DFT results

ferroelectric orthorhombic hafnium oxide, nearest-neighbor Y_Hf–Va_O pair, most stable geometry for each charge state / DD-r²SCAN (remark: not checked against measurements) / lowest eigenvalue of the elastic dipole tensor in charge state -1, with the Fermi level at the VBM (positive for lattice expansion): 4.6 eV / intermediate principal value of the elastic dipole tensor (positive = expansive) for charge state -1, Fermi level at the VBM: 7.1 eV / maximum principal elastic dipole, charge -1, EF − E_VBM = 0 (positive for expansion): 11.0 eV
silica (SiO₂) (space group P4₁2₁2), low cristobalite, [110] uniaxial tensile loading, transverse and shear stresses relaxed / RPBE (remark: past the first instability in r2SCAN) / true stress at 47.5% elongation: 56.2 GPa / true stress at 48.8% elongation: 56.5 GPa
deposition of Ti₅Si₃(s) from 5 Ti(C₆H₆)₂(g) and 6 Si₂Cl₆(g) with release of 10 C₆H₆(g) and 9 SiCl₄(g) / ωB97M-V with measured sublimation enthalpies and rev-vdW-DF2's formation energy of the solid (remark: this method missed its lab check) / enthalpy change of the reaction at 298 K: -11.57 eV
zircon-type hafnium silicate, nearest-neighbor Al_Si–Ti_Hf pair, charge +2, spin 3/2, about C1 symmetry, nucleus: Hf with 8 O at 2.05 to 2.31 Å, 4.05 Å from the atom with the most spin / r²SCAN on HSE06 geometries (remark: hardly checked against measurements for such a metal; the isotropic part lacks core polarization) / ¹⁷⁷Hf Fermi contact hyperfine interaction: -5.71 MHz / ¹⁷⁷Hf anisotropic hyperfine parameter b (A∥ = a + 2b): 0.17 MHz